Calculated properties

SiH₃CH₃ on the Si-terminated CoSi₂(111) surface bearing 3.4 acetylacetonate ligands per nm², 1.49 nm² cell, acac: acetylacetonate by r2SCAN+rVV10//rev-vdW-DF2 (remark: the same calculation in rev-vdW-DF2 missed its lab check on clean surfaces; the surface itself rearranges; the layer has a lower arrangement that the search missed) -> adsorption energy (negative if bound) -0.97 eV
AlN [P63mc], ordered alloy with Ge on 1 of 8 Al sites, wurtzite structure, neutral Al7GeN8 cell of symmetry P3m1 by r2SCAN (remark: good to about 1 Å³) -> volume change per Ge atom (from the pure host) 6.0 Å³
h-BN [P63/mmc], N on B's site, net spin 1 μB at charge +1 and 0 μB at charge 0 by HISS (remark: other motions may carry the capture; such barriers missed their lab check, and real ones can be far lower) -> Marcus capture barrier (electron capture at charge +1) 2.03 eV
TaSi₂ (tantalum disilicide) [P6₂22], vacancy-mediated Sb diffusion, on Si's site, paired with a vacancy of Si by r2SCAN (remark: not checked against measurements; activation energies built on it missed their lab check) -> migration barrier (along [1-10]) 1.26 eV, upper bound on the migration barrier (in all three dimensions) 1.35 eV, top of the highest hop in which the guest moves (above the lowest guest-vacancy pair) 0.98 eV
three-pulse thermal ALD process for NiSi₂ with NiCl₂ first, SiCl₄ second and H₂ third on Si-terminated NiSi₂(111), doses: 10 Pa for 2 s then 100 Pa for 10 s then 100 Pa for 10 s, with 5 s purges by a mean-field microkinetic model on RPBE//rev-vdW-DF2 (worse than guessing on published processes) (remark: this model missed its lab check; growth may be false or begin too cold, as the functionals may put it too far downhill; growth from the precursor alone may be false; some by-products' volatility is assumed; saturation is unsure, as dense layers rebuild the surface; no growth of NiSi2; not yet steady) -> net Ni growth per cycle (300 °C) 0.00 atoms/nm², net Si growth per cycle (300 °C) 0.00 atoms/nm²
α-quartz silica, Naᵢ–Ge_Si pair, net spin 0 μB at charge +1 and 1 μB at charge 0, in a metastable form at charge 0 by HISS (remark: one charge is never the lowest (negative U); from an extrapolated curve; such values missed their lab check) -> relaxation energy (charge 0, from the geometry of charge +1) 2.92 eV, Huang Rhys factor (charge 0, from the geometry of charge +1) 90
initially bare tetragonal SrTiO3(001), SrO-ended, after adsorbing 5.0 HCl per nm², removal of one surface atom as H2O(g), 1.21 nm² cell by rev-vdW-DF2//r2SCAN+rVV10 (remark: not checked against measurements; a rebuilt layer, which a real surface needn't reach; an upper bound) -> removal energy (at the easiest site found, with any ligands taken from the surface) 1.70 eV
ordered Hf₀.₅Zr₀.₅O₂ [Pc], N_O–N_O pair, polar orthorhombic phase, Hf and Zr in alternate (001) planes, charge +3, spin 1/2, on the O site with 2 Hf and 1 Zr at a mean 2.11 Å and the O site with 2 Hf and 2 Zr at a mean 2.19 Å, about C1 symmetry, nucleus: O with 1 Hf at 2.01 Å and 2 Zr at 2.05 to 2.13 Å, 2.89 Å from the atom with the most spin by DD-PBE0 on HSE06 geometries -> isotropic ¹⁷O hyperfine coupling a -6.30 MHz, axial ¹⁷O hyperfine coupling b (A∥ = a + 2b) -2.49 MHz, net spin on the atom (in its Voronoi cell) 0.014 electrons
amorphous phase of InGaZnO₄ (3 K/ps quench), O atom (bonded to 3 In and 1 Zn; 3.21 Å from the defect) at an O vacancy (charge 0; the missing O was bonded to 1 In, 1 Ga and 1 Zn; nearest metals Ga at 1.6 Å, Zn at 1.6 Å, In at 1.9 Å, Ga at 3.5 Å and Ga at 3.6 Å) by r2SCAN (remark: not checked against measurements; a learned potential made the glass; with the core hole its sign may differ) -> initial-state O 1s binding-energy shift (relative to its element's mean in the defect-free film) -0.15 eV, initial-state O 1s binding-energy shift (relative to the same atom without the defect) -0.16 eV
single W adatom on the Mo(110) surface alloy with 25 at.% Zn in the outermost layer by transition-state theory on RPBE with r2SCAN+rVV10's prefactor (remark: not checked against measurements; the added element's arrangement is assumed) -> rate per path of hopping in the easiest direction (25 °C) 3.3e-17 s⁻¹, rate per path of hopping in the easiest direction (100 °C) 2e-11 s⁻¹, rate per path of hopping in the easiest direction (250 °C) 7.8e-05 s⁻¹, rate per path of hopping in the easiest direction (400 °C) 0.35 s⁻¹
one Mg atom on free-standing monolayer 1H-MoSe2 with O in place of one Se of the upper face by rev-vdW-DF2 on r2SCAN+rVV10 geometries (remark: the same calculation in r2SCAN+rVV10 missed its lab check) -> binding energy (at its deepest site, against the free atom, positive if bound) 1.03 eV, energy relative to the free atom (at the transition state for passing through) 3.26 eV, energy relative to an adatom on the pristine sheet (at its deepest site) -0.68 eV, energy relative to an adatom on the pristine sheet (at the transition state for passing through) 3.61 eV
Cu substituting for one Ti atom at a depth of 5.1 Å in Si/Ti-terminated TiSi(210), axes b < c < a by RPBE on rescaled rev-vdW-DF2 geometries (remark: the same calculation in rev-vdW-DF2 missed its lab check on pure metals) -> substitution energy (Cu taken from solid Cu, Ti returned to solid Ti) 2.75 eV
monoclinic zirconia, Ta_Zr–Sr_Zr pair, charge 0, spin 1/2, about C1 symmetry, nucleus: Ta with 7 O at 1.86 to 2.26 Å, part of the defect, 3.92 Å from the atom with the most spin by PBEsol on HSE06 geometries (remark: this charge is never the stable one) -> net spin on the atom (in its Voronoi cell) 0.000 electrons
the reactant complex of the gas-phase abstraction SiH(N(CH3)2)3 + Cl → SiH(N(CH2)(CH3))(N(CH3)2)2 + HCl, doublet by ωB97X-D3(BJ) -> net spin population on the first reactant's atoms 0.49
(001)-oriented anatase TiO₂ after surface hydroxylation (4.7 × 10¹⁴ terminal OH groups/cm²), Cl atom (bonded to Al; accepting an H bond from O; one of 3 alike) of intact adsorbed AlCl3, coverage 0.78 per nm² by r2SCAN ΔSCF on r2SCAN+rVV10 geometries (remark: its lab check passed, but had no case like this; the real surface's full reconstruction is left out) -> core-level Cl 2p3/2 binding energy (from the vacuum level of the adsorbate-free surface, calibrated to one measured line) 204.37 eV
amorphous multicomponent oxide with In, Ga and Zn cations in a mole ratio of 1:3:6, Zn atom (neighbours O at 1.89 and 1.90 Å; nearest metal Zn at 2.63 Å; 1.75 Å from the defect) with the most spin in its sphere at an O vacancy with one H 4.0 Å away (charge 0; as H on metal; the missing O was bonded to 1 Ga and 3 Zn; the metals nearest to the vacant site are Zn at 1.6 Å, Zn at 1.7 Å, Zn at 1.8 Å, Zn at 3.5 Å and Zn at 3.5 Å) by LAK on r2SCAN geometries (remark: a learned potential made the glass; this form is never the stable one in HSE06) -> net s spin on the atom (in its PAW sphere) 0.104 electrons, net p spin on the atom (in its PAW sphere) 0.076 electrons, net d spin on the atom (in its PAW sphere) 0.001 electrons